First-principles data

* β-BiNbO4: optB88-vdW (remark: doubtful: it includes the strain energy of another functional's geometry) heat of formation -2.4 eV/atom
* As2Ge2Sr (#166), nanosheet, 1-layer-thick film: r²SCAN+rVV10 heat of formation -0.3 eV/atom
* Fe2Co2Ni (R3m): HSE06 hybrid DFT (remark: doubtful: it includes the strain energy of another functional's geometry) heat of formation 0.0 eV/atom
* Bi3SbTi4 (#146): DFT-LDA (remark: doubtful: it includes the strain energy of another functional's geometry) heat of formation -0.3 eV/atom
* In2Pd8Zn (#12): DFT (PBEsol) heat of formation -0.4 eV/atom
* Ta2Se5 (Pmmn): DFT-LDA (remark: doubtful: it includes the strain energy of another functional's geometry) heat of formation -0.3 eV/atom
* Cu2Ti (#194): HSE06 hybrid DFT (remark: doubtful: it includes the strain energy of another functional's geometry) heat of formation 0.0 eV/atom
* B2Hf2Mn (#127): DFT (PBEsol) heat of formation -0.7 eV/atom
* Nb2TaMo5W (Cm): DFT (PBEsol) heat of formation -0.1 eV/atom
* Co4Ga5Mn (#123): DFT-LDA (remark: doubtful: it includes the strain energy of another functional's geometry) heat of formation -0.3 eV/atom
* AuCuSn8 (#21): BEEF-vdW (remark: doubtful: it includes the strain energy of another functional's geometry) heat of formation 0.0 eV/atom
* GaAl3BAs5 (Imm2): HSE06 hybrid DFT (remark: doubtful: it includes the strain energy of another functional's geometry) heat of formation -0.4 eV/atom
* As4MoNb (#10): PET-OMat-S (machine-learned potential) heat of formation -0.4 eV/atom
* In4SSeTe4 (#8): r²SCAN+D3(BJ) heat of formation -0.5 eV/atom
* GeNi2PdPtSi3 (#6): r2SCAN meta-GGA heat of formation -0.5 eV/atom
* ReS4W (#59), nanosheet, 1-layer-thick film: PET-OMat-S (machine-learned potential) (remark: doubtful: it includes the strain energy of another functional's geometry) heat of formation -0.6 eV/atom